Simulation summary

DFT (r2SCAN) predicts that O-site H (HO) (3-fold site) in a sheet of PdSeO3 (1 out of 18) (remark: doubtful) has an ionization potential (IP) of 5.3 eV.

HISS gives AlIn2As3(10-10) [P63mc] (film thickness 7.3 Å) an ionization potential (IP) of 5.6 eV.